DFT results

Task: estimate the HSE06 result for ZnPdBaSi (space group No. 160).
Answer: volume per atom 24 Å^3/atom

Q: What does LDA give for PbSn₂SSeTe (space group No. 107)?
A: The theoretical band gap is 0.2 eV.

Task: estimate the AM05 result for MnAuPt₆ (space group No. 225) (remark: not the ground state; doubtful).
Answer: average DOS within approximately ±0.2 eV of the Fermi level 1.009 states/eV per atom

Q: What does r²SCAN give for Zn₃TeS₂ (space group No. 24) (biaxial ε∥ = +2%, (001) plane)?
A: The theoretical Eg^dir is 1.425 eV.

Task: estimate the r2SCAN+SOC result for Cu2TlAlSe2S2 (space group P1).
Answer: theoretical band gap 0.3 eV

Task: estimate the BLYP result for SnMg₂SrSi (space group No. 107).
Answer: E_f -0.4 eV atom⁻¹

Q: What does PBEsol give for CaCd2ZnTe4 (space group R3m)?
A: The direction-averaged hole mass mh (harmonic mean) is 0.355 m_e.

Task: estimate the r2SCAN+D4 result for BeCd3TeS3 (space group R3m).
Answer: theoretical band gap 1.6 eV